PaGe$_3$ in Pm-3m / r2SCAN / nearest-neighbour Pa–Ge distance: 3.01 Å
Cs$_2$BeTiTe$_4$ in Fddd / r²SCAN+rVV10 / nearest-neighbour Be–Te distance: 2.50 Å / nearest-neighbour Ti–Te distance: 2.59 Å / nearest-neighbour Cs–Te distance: 3.82 Å
TlCdBrCl$_2$ in Cmcm / r²SCAN+rVV10 / nearest-neighbour Cd–Cl distance: 2.44 Å / nearest-neighbour Cd–Br distance: 2.94 Å / nearest-neighbour Tl–Cl distance: 3.17 Å
MgAu$_5$Ga in P4/mmm / r2SCAN / nearest-neighbour Au–Ga distance: 2.61 Å / first-neighbor distance r(Au–Au): 2.89 Å / nearest-neighbour Mg–Au distance: 2.89 Å
YCu$_8$Al$_4$ in I4/mmm / r2SCAN / nearest-neighbour Cu–Al distance: 2.48 Å / first-neighbor distance r(Cu–Cu): 2.50 Å / nearest-neighbour Y–Cu distance: 2.99 Å
Ca2YCu9 in R-3m / r2SCAN / first-neighbor distance r(Cu–Cu): 2.47 Å / nearest-neighbour Y–Cu distance: 2.94 Å / nearest-neighbour Ca–Cu distance: 2.98 Å
Tl$_3$La$_2$TbS$_6$ in C2/m / r²SCAN+rVV10 / nearest-neighbour Tb–S distance: 2.77 Å / nearest-neighbour La–S distance: 2.88 Å / nearest-neighbour Tl–S distance: 3.21 Å
La$_2$MnGa$_{10}$ in I4/mmm / r2SCAN / first-neighbor distance r(Ga–Ga): 2.45 Å / nearest-neighbour Mn–Ga distance: 2.58 Å / nearest-neighbour La–Ga distance: 3.24 Å
KPuSnF$_6$ in P3 / r2SCAN / nearest-neighbour Sn–F distance: 2.23 Å / nearest-neighbour Pu–F distance: 2.40 Å / nearest-neighbour K–F distance: 2.53 Å
Ni$_{15}$Zn$_4$Al in P4/mmm / r2SCAN / nearest-neighbour Ni–Al distance: 2.49 Å / first-neighbor distance r(Ni–Ni): 2.49 Å / nearest-neighbour Ni–Zn distance: 2.50 Å
K$_2$MgCdAs$_2$ in P-4m2 / r²SCAN+rVV10 / nearest-neighbour Cd–As distance: 2.75 Å / nearest-neighbour Mg–As distance: 2.75 Å / nearest-neighbour K–As distance: 3.42 Å
Cs$_3$NaCr$_2$Cl$_9$ in P-3m1 / r²SCAN+U+rVV10 / nearest-neighbour Cr–Cl distance: 2.38 Å / nearest-neighbour Na–Cl distance: 2.72 Å / nearest-neighbour Cs–Cl distance: 3.53 Å
Zr$_3$Au$_5$ in P4/mmm / r2SCAN / nearest-neighbour Zr–Au distance: 2.90 Å
AgNi$_4$Se$_8$ in F-43m / r2SCAN / nearest-neighbour Ni–Se distance: 2.39 Å / nearest-neighbour Ag–Se distance: 2.50 Å
KNaHgSe2 in P2/c / r²SCAN+rVV10 / nearest-neighbour Hg–Se distance: 2.44 Å / nearest-neighbour Na–Se distance: 2.90 Å / nearest-neighbour K–Se distance: 3.34 Å
YMg2Pd5 in I4/mmm / r2SCAN / nearest-neighbour Mg–Pd distance: 2.69 Å / first-neighbor distance r(Pd–Pd): 2.92 Å / nearest-neighbour Y–Pd distance: 2.92 Å
AgBiCuF$_6$ in C2/c / r2SCAN / nearest-neighbour Cu–F distance: 1.88 Å / nearest-neighbour Bi–F distance: 2.19 Å / nearest-neighbour Ag–F distance: 2.37 Å
LaBiCl$_6$ in C2/m / r²SCAN+rVV10 / nearest-neighbour Bi–Cl distance: 2.70 Å / nearest-neighbour La–Cl distance: 2.77 Å
Cu$_3$S$_2$Cl$_2$ in P2/m / r2SCAN / first-neighbor distance r(S–S): 2.10 Å / nearest-neighbour Cu–S distance: 2.22 Å / nearest-neighbour Cu–Cl distance: 2.29 Å
Sc$_5$Cu$_2$Al$_4$ in Pbam / r2SCAN / nearest-neighbour Cu–Al distance: 2.66 Å / nearest-neighbour Sc–Cu distance: 2.66 Å / nearest-neighbour Sc–Al distance: 2.95 Å
In$_2$SeS$_2$ in I4$_1$md / r²SCAN+rVV10 / nearest-neighbour In–S distance: 2.47 Å / nearest-neighbour In–Se distance: 2.53 Å
Hf$_2$TiSe$_6$ in C2/m / r²SCAN+rVV10 / nearest-neighbour Ti–Se distance: 2.57 Å / nearest-neighbour Hf–Se distance: 2.64 Å
BaRh2Si2 in I4/mmm / r2SCAN / nearest-neighbour Rh–Si distance: 2.35 Å / nearest-neighbour Ba–Si distance: 3.47 Å
C$_8$H$_8$O$_2$ in P-1 / r²SCAN+rVV10 / nearest-neighbour H–O distance: 1.01 Å / nearest-neighbour C–H distance: 1.08 Å / nearest-neighbour C–O distance: 1.24 Å / first-neighbor distance r(C–C): 1.38 Å
Mg$_3$Ag$_7$Zn$_2$ in I4/mmm / r2SCAN / nearest-neighbour Ag–Zn distance: 2.81 Å / nearest-neighbour Mg–Ag distance: 2.81 Å / first-neighbor distance r(Ag–Ag): 2.91 Å
BaAgP3O9 in P212121 / r2SCAN / nearest-neighbour P–O distance: 1.48 Å / nearest-neighbour Ag–O distance: 2.36 Å / nearest-neighbour Ba–O distance: 2.71 Å
CsH$_2$F$_3$ in P2$_1$2$_1$2$_1$ / r2SCAN / nearest-neighbour H–F distance: 1.00 Å / nearest-neighbour Cs–F distance: 2.98 Å
WAlB$_4$ in Immm / r2SCAN / first-neighbor distance r(B–B): 1.69 Å / nearest-neighbour Al–B distance: 2.37 Å / nearest-neighbour W–B distance: 2.38 Å
Ca$_2$YMoO$_6$ in P2$_1$/c / r²SCAN+U / nearest-neighbour Mo–O distance: 1.92 Å / nearest-neighbour Y–O distance: 2.22 Å / nearest-neighbour Ca–O distance: 2.31 Å
Sr2YNi2GaO7 in Ima2 / r²SCAN+U / nearest-neighbour Ga–O distance: 1.83 Å / nearest-neighbour Ni–O distance: 1.98 Å / nearest-neighbour Y–O distance: 2.32 Å / nearest-neighbour Sr–O distance: 2.48 Å
Sr$_2$CaBr$_6$ in P4$_2$/mnm / r²SCAN+rVV10 / nearest-neighbour Ca–Br distance: 2.89 Å / nearest-neighbour Sr–Br distance: 3.02 Å
CaCu$_2$Zn$_{10}$ in Fmmm / r2SCAN / first-neighbor distance r(Cu–Cu): 2.49 Å / first-neighbor distance r(Zn–Zn): 2.49 Å / nearest-neighbour Cu–Zn distance: 2.50 Å / nearest-neighbour Ca–Zn distance: 3.10 Å